DFT results

Within CCSD(T)//PBE0-D3(BJ), the gas-phase reaction VCl3(NH2) → VCl3 + NH2 (remark: not checked against measurements; the program warned about an electronic state) is found to have a bond dissociation enthalpy (BDE) at 298 K of 310.5 kJ mol⁻¹.
the gas-phase reaction Al(CF3)Cl2 → Al(CF3)Cl + Cl was studied in ωB97M(2)//PBE0-D3(BJ) (remark: not checked against measurements), where its bond dissociation enthalpy (BDE) at 298 K equals 484.4 kJ mol⁻¹.
the gas-phase reaction GaCl2(OtBu) → GaCl2 + OtBu was studied in ωB97M(2)//PBE0-D3(BJ) (remark: not checked against measurements), where its bond dissociation enthalpy (BDE) at 298 K equals 374.9 kJ mol⁻¹.
Within PBE0-D3(BJ), the gas-phase reaction InMe2(OMe) → InMe(OMe) + Me (remark: not checked against measurements) is found to have a bond dissociation enthalpy (BDE) at 298 K of 250.3 kJ mol⁻¹ and a ΔS(298 K, 1 bar) for the reaction of 161 J/(mol K).
Within PBE0-D3(BJ), the gas-phase reaction AsH2(NEtMe) → AsH2 + NEtMe (remark: not checked against measurements) is found to have a bond dissociation enthalpy (BDE) at 298 K of 212.2 kJ mol⁻¹ and a ΔS(298 K, 1 bar) for the reaction of 179 J/(mol K).
the gas-phase reaction SiH3(OAc) → SiH3 + OAc was studied in r²SCAN-D4//PBE0-D3(BJ) (remark: not checked against measurements), where its bond dissociation enthalpy (BDE) at 298 K equals 427.0 kJ mol⁻¹.
the gas-phase reaction SnCl4(NMe3) → SnCl4 + NMe3 was studied in CCSD(T)//PBE0-D3(BJ) (remark: not checked against measurements), where its bond dissociation enthalpy (BDE) at 298 K equals 79.6 kJ mol⁻¹.
the gas-phase reaction Cr(C6H6)(CO)3 → Cr(CO)3 + C6H6 was studied in PBE0-D3(BJ) (remark: not checked against measurements; a ground state's spin is unsure), where its bond dissociation enthalpy (BDE) at 298 K equals 264.3 kJ mol⁻¹ and its ΔS(298 K, 1 bar) for the reaction equals 223 J/(mol K).
the gas-phase reaction RuCpH(CO)2 → RuCpH(CO) + CO was studied in ωB97M(2)//PBE0-D3(BJ) (remark: this method missed its lab check), where its bond dissociation enthalpy (BDE) at 298 K equals 248.0 kJ mol⁻¹.
the gas-phase reaction Te(SiH3)Cl → TeCl + SiH3 was studied in ωB97M(2)//PBE0-D3(BJ) (remark: spin-orbit coupling is treated only roughly), where its bond dissociation enthalpy (BDE) at 298 K equals 251.0 kJ mol⁻¹.
the gas-phase reaction ZrF3(OH) → ZrF3 + OH was studied in ωB97M-V//PBE0-D3(BJ) (remark: not checked against measurements), where its bond dissociation enthalpy (BDE) at 298 K equals 538.8 kJ mol⁻¹, its G(products) − G(reactants) at 298 K and 1 bar equals 496 kJ mol⁻¹, its G(products) − G(reactants) at 500 K and 1 bar equals 468 kJ mol⁻¹ and its G(products) − G(reactants) at 700 K and 1 bar equals 440 kJ mol⁻¹.
the gas-phase reaction Hf(NMe2)3(OtBu) → Hf(NMe2)2(OtBu) + NMe2 was studied in PBE0-D3(BJ) (remark: not checked against measurements), where its bond dissociation enthalpy (BDE) at 298 K equals 372.1 kJ mol⁻¹ and its ΔS(298 K, 1 bar) for the reaction equals 193 J/(mol K).